First-principles data

C16H16N2Se4 (P-1, triclinic); rVV10; calculated minimum direct band gap 1.192 eV
Ga6PAs5 (C2, monoclinic), uniaxial strain ε = +1% along [100]; GW (G0W0@PBEsol); calculated minimum direct band gap 1.345 eV
Zn4SSe3 (Amm2), -1.5% uniaxial strain along [010], other dimensions held; PBEsol; calculated minimum direct band gap 1.361 eV
Mg4Sn3GeAs8 (P1, triclinic), uniaxial strain ε = +1% along [001]; LDA; calculated minimum direct band gap 0.487 eV
Ga6AlN2As5 (Cm); r2SCAN; calculated minimum direct band gap 0.453 eV
PbHgSSe (Cm, monoclinic); TASK; calculated minimum direct band gap 1.440 eV
orthorhombic potassium aluminate, (001)-plane biaxial strain: -0.8%; HLE16; calculated minimum direct band gap 6.189 eV
CBrN (R3m), on the lattice of CIN; r2SCAN+D4; calculated minimum direct band gap 5.877 eV
KBaBi (F-43m, cubic); HSE06; calculated minimum direct band gap 1.730 eV; isotropic shear modulus μ (Hill approximation) 9.53 GPa; E_VRH 24.37 GPa; elastic stiffness c11 33.82 GPa; elastic stiffness c12 10.68 GPa; elastic stiffness c44 8.36 GPa
In2Al4As3P3 (P3m1, trigonal), (0001)-plane biaxial strain: +0.75%; optPBE-vdW; calculated minimum direct band gap 1.041 eV
tetragonal calcium titanate, uniaxial strain ε = +0.8% along [100]; GW (G0W0@r2SCAN); calculated minimum direct band gap 3.959 eV; vs experimental value: unstrained CaTiO3 (orthorhombic perovskite, Pnma): smallest direct gap 3.5 eV (Gamma-Gamma, approximate)
orthorhombic BeSiN2 (Pna21), +0.75% biaxial strain in the (001) plane; PBEsol; calculated minimum direct band gap 5.132 eV
SnGe2SiO8 (Cmmm, orthorhombic), uniaxial ε_[010] = +1.6%, ε_⊥ = 0; LDA; calculated minimum direct band gap 1.688 eV
AlInN2 (P3m1); PBEsol; calculated minimum direct band gap 0.932 eV; vs experimental value: Al0.5In0.5N (alloy, wurtzite, P63mc): optical gap 2.56 eV (film, sputtered on sapphire, degenerate n-type 10^20-10^21 cm-3, Burstein-Moss shifted)
Cs2ThI6 (Fm-3m, cubic); DD-RSH-CAM; calculated minimum direct band gap 5.052 eV
In2Ga3AlAs6 (C222); HSE06; calculated minimum direct band gap 1.121 eV
N2S3O2 (C2/c, monoclinic); rev-vdW-DF2; calculated minimum direct band gap 1.472 eV
C20H12N4S4 (C2/c, monoclinic), at p = 3 GPa; rVV10; calculated minimum direct band gap 1.152 eV
C6H5BrN2 (P-1), at 1 GPa; HSE06+D3; calculated minimum direct band gap 3.106 eV
AgHgS (Ima2, orthorhombic); TPSSh; calculated minimum direct band gap 1.649 eV; median of the energy distribution of optical transitions 4.112 eV
Pb6HgSTe6 (R3m, rhombohedral); HSE06; calculated minimum direct band gap 1.041 eV
C16H10HgN4S4 (C2, monoclinic), (001)-plane biaxial strain: -1.6%; HSE06+D3; calculated minimum direct band gap 3.523 eV
Mg8TiSi3Se16 (Pm, monoclinic); r2SCAN+rVV10; calculated minimum direct band gap 2.100 eV
SBN50 (P2/m, monoclinic); optB88-vdW; calculated minimum direct band gap 3.066 eV; vs experimental value: Ba0.5Sr0.5Nb2O6 (alloy, P4bm): smallest direct gap 4.4 eV (photoelectrolysis quantum efficiency)
Pb3Mg2Se5 (R-3m, rhombohedral), (11-20)-plane biaxial strain: +1%; mBEEF; calculated minimum direct band gap 1.139 eV
carbon disulfide (Pnma, orthorhombic), at p = 1.5 GPa; DD-RSH-CAM; calculated minimum direct band gap 5.042 eV
Cd2Zn4Se3S3 (P1, triclinic); PBEsol; calculated minimum direct band gap 1.180 eV
InGa7Se7S (P3m1, trigonal), (0001)-plane biaxial strain: +3%; LDA; calculated minimum direct band gap 0.165 eV
Ca2ZnNSb (P2_1/m, monoclinic), (100)-plane biaxial strain: +1%; LDA; calculated minimum direct band gap 0.729 eV
CoI3 (C2/m, monoclinic), uniaxial strain ε = +0.8% along [010]; HSE06; calculated minimum direct band gap 1.719 eV
Ca2Sn3O8 (C2/m, monoclinic); HSE06; calculated minimum direct band gap 4.553 eV
C4Br4S3 (P-1); r2SCAN+D3(BJ); calculated minimum direct band gap 1.615 eV